Computed values

Compound, Space group, Case, measured, Method, Remark, Result
Mg4IrCu2, -, "(0001) film, about 14 Å thick (on the ordered crystal's own axes), with Cd for the outermost Mg", -, v2-sregTM, -, density of states within about 0.2 eV of the Fermi level 0.543 states/eV per atom
Cu4MnSe4, I-42m, -, -, PBEsol+DMFT, -, largest lasting moment of a d shell in the paramagnet 3.780 μB; largest instantaneous moment of a d shell 3.917 μB
Ca2N2S, C2/c, -, -, TM, -, density of states within about 0.2 eV of the Fermi level 0.491 states/eV per atom
NiAuSn6, R-3, "(10-10)-oriented surface, 9.2 Å film", -, DFT (PBEsol), -, surface energy 0.54 J/m²
BaSrIn, -, "(110) surface slab, about 14 Å thick, with Na for the outermost Ba", -, HSE06 hybrid DFT, -, work function 2.74 eV
FePd7, Fm-3m, "neutral Pd vacancy (next to 2 Fe and 10 Pd), 32-atom cell", -, N12, -, density of states within about 0.4 eV of the Fermi level 1.343 states/eV per atom; spin polarisation near the Fermi level -34.16 %; net spin moment of the cell 20.91 μB; largest spin moment on one atom 3.197 μB
L12 Ni3Fe, -, -, "ordered moment = 2.97 μB (Cu3Au type, for Fe, ordered, neutron diffraction)", r²SCAN+rVV10, -, density of states within about 0.4 eV of the Fermi level 0.595 states/eV per atom; spin polarisation near the Fermi level -60.15 %; largest spin moment on one atom 3.197 μB
Pd6Ag5Sn, P2/m, -, -, r2SCAN meta-GGA, -, lattice constant a 4.685 Å; lattice constant b 6.024 Å; lattice constant c 7.003 Å
Au4Ag2Li2Cd, C2/m, -, -, r2SCAN meta-GGA, -, mean distance from Li to its 12 nearest neighbours 2.873 Å; mean distance from Cd to its 12 nearest neighbours 2.926 Å
Mg2TaPt3, P4/mmm, -, -, rev-vdW-DF2, -, density of states within about 0.4 eV of the Fermi level 0.422 states/eV per atom
Fe5Ni6Si, C2/m, -, -, r2SCAN meta-GGA, -, density of states within about 0.4 eV of the Fermi level 0.594 states/eV per atom; spin polarisation near the Fermi level -47.75 %; largest spin moment on one atom 3.014 μB
MgSc2Au4In, R-3m, "(11-20)-oriented surface, 4.7 Å film", -, r²SCAN+SOC, -, work function 4.17 eV
α-Ge3N4, -, "Cu substituting for Ge (CuGe) (site 2 of 2), 1 in 12", -, optPBE-vdW, doubtful: it includes the strain energy of another functional's geometry, substitution energy 4.50 eV
NiPd7B4, Cm, -, -, BEEF-vdW, -, density of states within about 0.4 eV of the Fermi level 0.298 states/eV per atom
CaMnRhP2, I-4m2, "neutral Mn-on-P antisite, 25-atom cell, from the pure elements", -, HSE06 hybrid DFT, doubtful: it includes the strain energy of another functional's geometry, defect formation energy -4.44 eV
Ti2Nb3Ta2C7, Cm, -, -, DFT (PBEsol), -, density of states within about 0.4 eV of the Fermi level 0.330 states/eV per atom
Y3PdCu2, P4/mmm, "(110)-oriented surface, 4.9 Å film", -, rVV10, doubtful: it includes the strain energy of another functional's geometry, surface energy 1.15 J/m²
Y3Sn7, Cmmm, "(100) surface, 4.4 Å film", -, r2SCAN meta-GGA, doubtful, density of states within about 0.2 eV of the Fermi level 0.344 states/eV per atom
Ti3SnC, P4/mbm, "(100) surface, 5.9 Å film", -, HSE06 hybrid DFT, -, density of states within about 0.2 eV of the Fermi level 0.816 states/eV per atom
Pt2B, P63/mmc, "Ta substituting for Pt, 1 in 16", -, PET-OMat-S (machine-learned potential), -, substitution energy -0.40 eV
CrRu2, Pnma, "(010)-oriented surface, 4.0 Å film", -, vdW-DF2, -, density of states within about 0.2 eV of the Fermi level 1.251 states/eV per atom; spin polarisation near the Fermi level 19.97 %; largest spin moment on one atom 2.031 μB
PbCdS2, P1, "Al substituting for Cd (AlCd) (site 3 of 3), 1 in 6", -, DFT-LDA, -, theoretical widest gap near the Fermi level 0.700 eV; theoretical gap between filled and empty levels 0.000 eV
La3CoAl3Si2, P-62m, -, -, r2SCAN meta-GGA, -, density of states within about 0.2 eV of the Fermi level 0.365 states/eV per atom
HfMoN2, P-6m2, "neutral Hf interstitial, 32-atom cell", -, DFT (PBEsol), -, density of states within about 0.4 eV of the Fermi level 0.391 states/eV per atom
MnNiCu2, I-4m2, "neutral antisite Cu on the Ni sublattice (CuNi), 32-atom cell", -, r2SCAN meta-GGA, -, density of states within about 0.4 eV of the Fermi level 0.380 states/eV per atom; spin polarisation near the Fermi level -13.92 %; net spin moment of the cell 34.58 μB; largest spin moment on one atom 3.820 μB
Ti4Co3, P63/m, "(0001) surface, 4.2 Å film", -, vdW-DF-cx, -, work function 2.66 eV
AgCu2Al, Pmmn, "(001)-oriented surface, 14.0 Å film", -, r²SCAN+SOC, -, surface energy 1.08 J/m²
SnSi5CGe5, Pmm2, "neutral Si vacancy defect (VSi) (site 2 of 5), 48-atom cell, from the pure elements", -, PET-MAD-S 1.6 (machine-learned potential), -, defect formation energy 2.70 eV
Fe5CoRh2, I4/mmm, -, -, r2SCAN meta-GGA, -, orbital moment of the most magnetic element 0.061 μB; energy of mixing from Fe5Rh3 and Fe5Co3 in the Im-3m structure 15.94 meV/atom; Poisson's ratio (Hill average) 0.282; longitudinal speed of sound in a polycrystal 6.209 km/s; transverse speed of sound in a polycrystal 3.424 km/s; elastic Debye temperature 488.6 K
VCoSi, R-3m, "(11-20)-oriented surface, 7.5 Å film", -, SevenNet-0 (machine-learned potential), -, surface energy 1.91 J/m²
4H-Ag, P63/mmc, "Bi substituting for Ag (site 1 of 2), 1 in 48", -, v2-sregTM, -, density of states within about 0.4 eV of the Fermi level 0.272 states/eV per atom
AgSn2Bi, P2_1/m, -, -, DFT (PBEsol), -, energy of formation 0.01 eV per atom